According to r2SCAN+rVV10, lanthanum-doped Hf0.5Zr0.5O2, monoclinic P21/c polymorph, 6.25% cation-site substitution, 1.56% of O sites vacant as compensation (in-plane lattice fixed to the polar phase's (001) plane at 0% biaxial strain, most stable orientation of this phase, one Hf15Zr15La2O63 special quasirandom structure) has a density of 7.922 g/cm³ and an effective polar phonon frequency of 335 cm-1.